Q: What does GGA-PBEsol give for pseudomorphic Ti on V(100) (remark: the same calculation in r2SCAN+rVV10 missed its lab check on wetting)?
A: The ΔEf (ML 1) per atom vs. unstrained bulk metal, negative for wetting is -0.51 eV, the differential formation energy per atom of monolayer 2 (reference: unstrained bulk metal) is 0.22 eV, the differential formation energy per atom of monolayer 3 (reference: unstrained bulk metal) is 0.04 eV, the energy per unit area to cover the bare substrate with one monolayer taken from the bulk metal is -0.93 J m⁻², the adsorption energy per atom of the first monolayer, free-atom reference (positive = exothermic) is 6.33 eV and the energy per atom to bury the first monolayer beneath the top substrate layer is 0.89 eV.

Q: What does r2SCAN+rVV10 give for Al grown pseudomorphically on Os(0001) (remark: this method missed its lab check on wetting)?
A: The ΔEf (ML 1) per atom vs. unstrained bulk metal, negative for wetting is -1.05 eV, the differential formation energy per atom of monolayer 2 (reference: unstrained bulk metal) is -0.25 eV, the differential formation energy per atom of monolayer 3 (reference: unstrained bulk metal) is 0.16 eV, the energy per unit area to cover the bare substrate with one monolayer taken from the bulk metal is -2.60 J m⁻², the adsorption energy per atom of the first monolayer, free-atom reference (positive = exothermic) is 4.79 eV and the energy per atom to bury the first monolayer beneath the top substrate layer is 0.37 eV.

Q: What does r2SCAN+rVV10 give for pseudomorphic Co on Rh(100) (remark: this method missed its lab check on wetting; the reference is hcp Co, though this method puts fcc lower)?
A: The ΔEf (ML 1) per atom vs. unstrained bulk metal, negative for wetting is -0.09 eV, the differential formation energy per atom of monolayer 2 (reference: unstrained bulk metal) is 0.09 eV, the differential formation energy per atom of monolayer 3 (reference: unstrained bulk metal) is -0.02 eV and the energy per unit area to cover the bare substrate with one monolayer taken from the bulk metal is -0.20 J m⁻².

Q: What does rev-vdW-DF2 give for Ni grown pseudomorphically on Mo(100) (remark: the same calculation in r2SCAN+rVV10 missed its lab check on wetting)?
A: The ΔEf (ML 1) per atom vs. unstrained bulk metal, negative for wetting is -0.44 eV, the differential formation energy per atom of monolayer 2 (reference: unstrained bulk metal) is -0.08 eV, the differential formation energy per atom of monolayer 3 (reference: unstrained bulk metal) is 0.39 eV, the energy per unit area to cover the bare substrate with one monolayer taken from the bulk metal is -0.71 J m⁻² and the energy per atom to bury the first monolayer beneath the top substrate layer is 0.74 eV.

Task: estimate the rev-vdW-DF2 result for an epitaxial Mo film lattice-matched in plane to the bare MgO(100) substrate (remark: the same calculation in r2SCAN+rVV10 missed its lab check on wetting).
Answer: ΔEf (ML 1) per atom vs. unstrained bulk metal, negative for wetting 2.97 eV, differential formation energy per atom of monolayer 2 (reference: unstrained bulk metal) -0.19 eV, differential formation energy per atom of monolayer 3 (reference: unstrained bulk metal) 0.36 eV, energy per unit area to cover the bare substrate with one monolayer taken from the bulk metal 5.41 J m⁻² and adsorption energy per atom of the first monolayer, free-atom reference (positive = exothermic) 3.79 eV

Q: What does RPBE give for a coherent epitaxial Os layer on clean c-TaN(100) (remark: the same calculation in r2SCAN+rVV10 missed its lab check on wetting; depends on the slab's thickness, as the crystal is unstable; includes a change of the substrate itself; a soft, vacancy-free slab, unlike the real crystal; the slab's layers can slide, which moves energies by 0.2 eV)?
A: The ΔEf (ML 1) per atom vs. unstrained bulk metal, negative for wetting is 1.64 eV, the energy per unit area to cover the bare substrate with one monolayer taken from the bulk metal is 2.73 J m⁻² and the adsorption energy per atom of the first monolayer, free-atom reference (positive = exothermic) is 5.96 eV.

Task: estimate the RPBE result for an epitaxial V film lattice-matched in plane to the bare TiN(100) substrate (remark: the same calculation in r2SCAN+rVV10 missed its lab check on wetting).
Answer: ΔEf (ML 1) per atom vs. unstrained bulk metal, negative for wetting 1.13 eV, differential formation energy per atom of monolayer 2 (reference: unstrained bulk metal) -0.38 eV, differential formation energy per atom of monolayer 3 (reference: unstrained bulk metal) -0.22 eV, energy per unit area to cover the bare substrate with one monolayer taken from the bulk metal 2.03 J m⁻² and adsorption energy per atom of the first monolayer, free-atom reference (positive = exothermic) 3.70 eV

Q: What does GGA-PBEsol give for Cu grown pseudomorphically on Ni(110) (remark: the same calculation in r2SCAN+rVV10 missed its lab check on wetting; the program warned about an electronic state)?
A: The ΔEf (ML 1) per atom vs. unstrained bulk metal, negative for wetting is -0.29 eV, the differential formation energy per atom of monolayer 3 (reference: unstrained bulk metal) is -0.02 eV, the energy per unit area to cover the bare substrate with one monolayer taken from the bulk metal is -0.56 J m⁻² and the adsorption energy per atom of the first monolayer, free-atom reference (positive = exothermic) is 4.37 eV.

Task: estimate the RPBE result for an epitaxial Cu film lattice-matched in plane to bare Ti-terminated TiN(111) (remark: the same calculation in r2SCAN+rVV10 missed its lab check on wetting; the slab's magnetism may be an artefact).
Answer: ΔEf (ML 1) per atom vs. unstrained bulk metal, negative for wetting -0.33 eV, differential formation energy per atom of monolayer 2 (reference: unstrained bulk metal) 0.22 eV, differential formation energy per atom of monolayer 3 (reference: unstrained bulk metal) 0.25 eV, energy per unit area to cover the bare substrate with one monolayer taken from the bulk metal -0.69 J m⁻² and adsorption energy per atom of the first monolayer, free-atom reference (positive = exothermic) 3.37 eV

Task: estimate the rev-vdW-DF2 result for Ir grown pseudomorphically on Zr(0001) (remark: the same calculation in r2SCAN+rVV10 missed its lab check on wetting).
Answer: ΔEf (ML 1) per atom vs. unstrained bulk metal, negative for wetting -0.25 eV, differential formation energy per atom of monolayer 2 (reference: unstrained bulk metal) 1.76 eV, differential formation energy per atom of monolayer 3 (reference: unstrained bulk metal) 0.68 eV, energy per unit area to cover the bare substrate with one monolayer taken from the bulk metal -0.44 J m⁻², adsorption energy per atom of the first monolayer, free-atom reference (positive = exothermic) 7.95 eV and energy per atom to bury the first monolayer beneath the top substrate layer -0.52 eV

Task: estimate the r2SCAN+rVV10 result for Os grown pseudomorphically on Pd(100) (remark: this method missed its lab check on wetting; the slab's magnetism may be an artefact).
Answer: ΔEf (ML 1) per atom vs. unstrained bulk metal, negative for wetting 1.63 eV, differential formation energy per atom of monolayer 2 (reference: unstrained bulk metal) -0.24 eV, differential formation energy per atom of monolayer 3 (reference: unstrained bulk metal) 0.46 eV, energy per unit area to cover the bare substrate with one monolayer taken from the bulk metal 3.45 J m⁻², adsorption energy per atom of the first monolayer, free-atom reference (positive = exothermic) 6.93 eV and energy per atom to bury the first monolayer beneath the top substrate layer -0.99 eV

Q: What does r2SCAN+rVV10 give for pseudomorphic Al on TiN(111), with a full layer of O in the places of the next N (remark: this method missed its lab check on wetting; an idealized termination)?
A: The ΔEf (ML 1) per atom vs. unstrained bulk metal, negative for wetting is -0.07 eV, the differential formation energy per atom of monolayer 2 (reference: unstrained bulk metal) is 0.28 eV, the differential formation energy per atom of monolayer 3 (reference: unstrained bulk metal) is 0.03 eV, the energy per unit area to cover the bare substrate with one monolayer taken from the bulk metal is -0.15 J m⁻² and the adsorption energy per atom of the first monolayer, free-atom reference (positive = exothermic) is 3.81 eV.

Task: estimate the RPBE result for Re grown pseudomorphically on Ta(110) (remark: the same calculation in r2SCAN+rVV10 missed its lab check on wetting).
Answer: ΔEf (ML 1) per atom vs. unstrained bulk metal, negative for wetting 0.06 eV, differential formation energy per atom of monolayer 2 (reference: unstrained bulk metal) 0.63 eV, differential formation energy per atom of monolayer 3 (reference: unstrained bulk metal) 0.15 eV, energy per unit area to cover the bare substrate with one monolayer taken from the bulk metal 0.13 J m⁻², adsorption energy per atom of the first monolayer, free-atom reference (positive = exothermic) 6.98 eV and energy per atom to bury the first monolayer beneath the top substrate layer -0.35 eV

Task: estimate the GGA-PBEsol result for an epitaxial Fe film lattice-matched in plane to the bare TaC(100) substrate (remark: the same calculation in r2SCAN+rVV10 missed its lab check on wetting).
Answer: ΔEf (ML 1) per atom vs. unstrained bulk metal, negative for wetting 1.11 eV, differential formation energy per atom of monolayer 2 (reference: unstrained bulk metal) -0.42 eV, differential formation energy per atom of monolayer 3 (reference: unstrained bulk metal) 0.35 eV, energy per unit area to cover the bare substrate with one monolayer taken from the bulk metal 1.79 J m⁻² and adsorption energy per atom of the first monolayer, free-atom reference (positive = exothermic) 4.55 eV

Task: estimate the rev-vdW-DF2 result for Au grown pseudomorphically on Al(110) (remark: the same calculation in r2SCAN+rVV10 missed its lab check on wetting).
Answer: ΔEf (ML 1) per atom vs. unstrained bulk metal, negative for wetting -0.70 eV, differential formation energy per atom of monolayer 2 (reference: unstrained bulk metal) 0.18 eV, differential formation energy per atom of monolayer 3 (reference: unstrained bulk metal) 0.02 eV, energy per unit area to cover the bare substrate with one monolayer taken from the bulk metal -0.97 J m⁻², adsorption energy per atom of the first monolayer, free-atom reference (positive = exothermic) 4.07 eV and energy per atom to bury the first monolayer beneath the top substrate layer 0.15 eV

Q: What does r2SCAN+rVV10 give for an epitaxial Pt film lattice-matched in plane to bare W-terminated WC(0001) (remark: this method missed its lab check on wetting)?
A: The ΔEf (ML 1) per atom vs. unstrained bulk metal, negative for wetting is -1.08 eV, the differential formation energy per atom of monolayer 2 (reference: unstrained bulk metal) is -0.11 eV, the differential formation energy per atom of monolayer 3 (reference: unstrained bulk metal) is 0.32 eV, the energy per unit area to cover the bare substrate with one monolayer taken from the bulk metal is -2.36 J m⁻² and the adsorption energy per atom of the first monolayer, free-atom reference (positive = exothermic) is 7.19 eV.

Q: What does r2SCAN+rVV10 give for an epitaxial Cu film lattice-matched in plane to the bare TiC(100) substrate (remark: this method missed its lab check on wetting)?
A: The ΔEf (ML 1) per atom vs. unstrained bulk metal, negative for wetting is 0.89 eV, the differential formation energy per atom of monolayer 2 (reference: unstrained bulk metal) is -0.44 eV, the differential formation energy per atom of monolayer 3 (reference: unstrained bulk metal) is 0.27 eV, the energy per unit area to cover the bare substrate with one monolayer taken from the bulk metal is 1.54 J m⁻² and the adsorption energy per atom of the first monolayer, free-atom reference (positive = exothermic) is 3.24 eV.

Q: What does GGA-PBEsol give for Au grown pseudomorphically on Ir(111) (remark: the same calculation in r2SCAN+rVV10 missed its lab check on wetting)?
A: The ΔEf (ML 1) per atom vs. unstrained bulk metal, negative for wetting is -0.30 eV, the differential formation energy per atom of monolayer 2 (reference: unstrained bulk metal) is 0.03 eV, the differential formation energy per atom of monolayer 3 (reference: unstrained bulk metal) is 0.10 eV, the energy per unit area to cover the bare substrate with one monolayer taken from the bulk metal is -0.75 J m⁻², the adsorption energy per atom of the first monolayer, free-atom reference (positive = exothermic) is 4.03 eV and the energy per atom to bury the first monolayer beneath the top substrate layer is 1.11 eV.

Task: estimate the r2SCAN+rVV10 result for V grown pseudomorphically on W(110) (remark: this method missed its lab check on wetting).
Answer: ΔEf (ML 1) per atom vs. unstrained bulk metal, negative for wetting -0.38 eV, differential formation energy per atom of monolayer 2 (reference: unstrained bulk metal) -0.18 eV, differential formation energy per atom of monolayer 3 (reference: unstrained bulk metal) -0.04 eV, energy per unit area to cover the bare substrate with one monolayer taken from the bulk metal -0.85 J m⁻², adsorption energy per atom of the first monolayer, free-atom reference (positive = exothermic) 5.29 eV and energy per atom to bury the first monolayer beneath the top substrate layer 0.06 eV

Q: What does GGA-PBEsol give for a pseudomorphic Ni film on fcc Co(100) (remark: the same calculation in r2SCAN+rVV10 missed its lab check on wetting)?
A: The ΔEf (ML 1) per atom vs. unstrained bulk metal, negative for wetting is -0.16 eV, the differential formation energy per atom of monolayer 2 (reference: unstrained bulk metal) is 0.03 eV, the differential formation energy per atom of monolayer 3 (reference: unstrained bulk metal) is -0.01 eV, the energy per unit area to cover the bare substrate with one monolayer taken from the bulk metal is -0.42 J m⁻², the adsorption energy per atom of the first monolayer, free-atom reference (positive = exothermic) is 5.62 eV and the energy per atom to bury the first monolayer beneath the top substrate layer is 0.18 eV.

Task: estimate the rev-vdW-DF2 result for Ag grown pseudomorphically on Pt(110) (remark: the same calculation in r2SCAN+rVV10 missed its lab check on wetting).
Answer: ΔEf (ML 1) per atom vs. unstrained bulk metal, negative for wetting -0.60 eV, differential formation energy per atom of monolayer 2 (reference: unstrained bulk metal) -0.04 eV, differential formation energy per atom of monolayer 3 (reference: unstrained bulk metal) -0.04 eV, energy per unit area to cover the bare substrate with one monolayer taken from the bulk metal -0.87 J m⁻², adsorption energy per atom of the first monolayer, free-atom reference (positive = exothermic) 3.37 eV and energy per atom to bury the first monolayer beneath the top substrate layer 0.72 eV

Task: estimate the RPBE result for Ta grown pseudomorphically on Rh(110) (remark: the same calculation in r2SCAN+rVV10 missed its lab check on wetting).
Answer: ΔEf (ML 1) per atom vs. unstrained bulk metal, negative for wetting -0.39 eV, differential formation energy per atom of monolayer 2 (reference: unstrained bulk metal) 0.35 eV, differential formation energy per atom of monolayer 3 (reference: unstrained bulk metal) 0.17 eV, energy per unit area to cover the bare substrate with one monolayer taken from the bulk metal -0.60 J m⁻², adsorption energy per atom of the first monolayer, free-atom reference (positive = exothermic) 7.87 eV and energy per atom to bury the first monolayer beneath the top substrate layer -1.06 eV

Task: estimate the r2SCAN+rVV10 result for pseudomorphic Al on Re(0001) (remark: this method missed its lab check on wetting).
Answer: ΔEf (ML 1) per atom vs. unstrained bulk metal, negative for wetting -0.99 eV, differential formation energy per atom of monolayer 2 (reference: unstrained bulk metal) -0.13 eV, differential formation energy per atom of monolayer 3 (reference: unstrained bulk metal) 0.07 eV, energy per unit area to cover the bare substrate with one monolayer taken from the bulk metal -2.42 J m⁻², adsorption energy per atom of the first monolayer, free-atom reference (positive = exothermic) 4.73 eV and energy per atom to bury the first monolayer beneath the top substrate layer 0.86 eV

Q: What does r2SCAN+rVV10 give for Al grown pseudomorphically on Zn(0001) (remark: this method missed its lab check on wetting)?
A: The ΔEf (ML 1) per atom vs. unstrained bulk metal, negative for wetting is 0.33 eV, the differential formation energy per atom of monolayer 2 (reference: unstrained bulk metal) is 0.18 eV, the differential formation energy per atom of monolayer 3 (reference: unstrained bulk metal) is 0.17 eV, the energy per unit area to cover the bare substrate with one monolayer taken from the bulk metal is 0.90 J m⁻², the adsorption energy per atom of the first monolayer, free-atom reference (positive = exothermic) is 3.41 eV and the energy per atom to bury the first monolayer beneath the top substrate layer is -0.04 eV.